Simulation summary

compound & space group & theory & remark & enthalpy of formation [eV atom⁻¹] \\
\hline
Zr3S4Se2 & P3m1 & r²SCAN+D3(BJ) & - & -1.78 \\
LuWN$_{3}$ & P2$_{1}$/m, No. 11 & HSE06 & doubtful: it includes the strain energy of another functional's geometry & -0.99 \\
CaLaCd$_{2}$Si$_{2}$ & Imm2, No. 44 & rVV10 & doubtful: it includes the strain energy of another functional's geometry & -0.34 \\
LiAgAl$_{2}$TeSe$_{3}$ & Cm, No. 8 & PBEsol & - & -0.70 \\
TiFe$_{2}$Pb & Fm$\bar{3}$m, No. 225 & PET-OMat-S (machine-learned potential) & - & 0.11 \\
Ag$_{3}$Bi & Pmmn, No. 59 & rSCAN & doubtful: it includes the strain energy of another functional's geometry & 0.08 \\
RhIn$_{2}$ & P4/mmm, No. 123 & PBEsol & - & -0.33 \\
AgHg$_{2}$GaSe$_{4}$ & I$\bar{4}$2m, No. 121 & BEEF-vdW & - & -0.27 \\